Calculated properties

PBEsol with a finer k-mesh on r2SCAN+rVV10 geometries gives a shorted capacitor of polar (Pca21) Hf0.5Zr0.5O2 (001) between N-ended TiN(111) electrodes (8 cation planes thick, ordered alloy, rock-salt TiN strained to fit the film, abrupt single-domain model, polarization counted from cubic fluorite, with 1/2 H added for each outermost cation at its top interface) (remark: not checked against measurements; an electrode reconstructed) an energy per unit area for upward polarization relative to downward of 0.37 J/m^2.
r2SCAN ΔSCF on r2SCAN+rVV10 geometries gives an N atom (in C2H7GaNO; bonded to 2 C and Ga, and to Ga of the surface) of the adsorbed product of the step O-Ga(NMe2)2* + H2O → O-Ga(NMe2)(OH)* + HNMe2 (earlier: Ga(NMe2)3 monomer binds at O-H and loses NMe2 as HNMe2) on a-InGaZnO4 (6.9 OH/nm²) (θ = 0.86 nm⁻²) (remark: not checked against measurements; one small patch, and a learned potential made the glass; the surface is metastable, as it has a lower form; the product may have lower forms) a core-level N 1s binding-energy shift (relative to N bonded to 2 C and Ga in gaseous Ga(NMe2)3) of 0.48 eV, an initial-state part of the N 1s shift (relative to N bonded to 2 C and Ga in gaseous Ga(NMe2)3) of 1.49 eV and a final-state (screening) part of the N 1s shift (relative to N bonded to 2 C and Ga in gaseous Ga(NMe2)3) of -1.01 eV.